DFT results

At the r2SCAN meta-GGA level, ZrGa$_2$ in Cmmm, orthorhombic shows a root-mean-square displacement of Zr along one axis at 298 K of 0.066 Å and a root-mean-square displacement of Ga along one axis at 298 K of 0.086 Å.
At the r2SCAN meta-GGA level, Ce$_2$MnN$_3$ in Immm, orthorhombic shows a root-mean-square displacement of Ce along one axis at 298 K of 0.058 Å, a root-mean-square displacement of Mn along one axis at 298 K of 0.059 Å and a root-mean-square displacement of N along one axis at 298 K of 0.076 Å.
At the r2SCAN+rVV10 level, HfNCl in R-3m, rhombohedral shows a root-mean-square displacement of Hf along one axis at 298 K of 0.065 Å, a root-mean-square displacement of N along one axis at 298 K of 0.072 Å and a root-mean-square displacement of Cl along one axis at 298 K of 0.091 Å.
According to r2SCAN+rVV10, plumboselite (Pb$_3$O$_2$(SeO$_3$)) has a root-mean-square displacement of Pb along one axis at 298 K of 0.110 Å, a root-mean-square displacement of Se along one axis at 298 K of 0.099 Å and a root-mean-square displacement of O along one axis at 298 K of 0.127 Å.